Calculated properties

CdZnHgSe3 [Cc], +2% [010] uniaxial strain, lateral dimensions fixed / hybrid DFT (HSE06) / computed Eg (direct): 1.026 eV / strain energy per atom: 2.884 meV per atom / stress along the uniaxial loading direction (positive for tension): 1.691 GPa
TlSbTeO6 [P312] / MN15-L / computed Eg (direct): 2.903 eV
lutetium oxyselenide (Lu2O2Se) [P-3m1] / sX-LDA / computed Eg (direct): 2.708 eV
ScRbTe2 [P63/mmc] / DFT (r2SCAN) / computed Eg (direct): 1.695 eV
AlSc2N3 [Immm], +3.6% [010] uniaxial strain, lateral dimensions fixed / DD-RSH-CAM / computed Eg (direct): 3.209 eV
BiAgSCl2 [Cmcm] / DFT-PBEsol / computed Eg (direct): 1.045 eV
Al2AuAgO4 [P-6m2] / sX-LDA / computed Eg (direct): 3.425 eV
Mg5S4Se [I4/mmm] / DFT-PBEsol / computed Eg (direct): 2.634 eV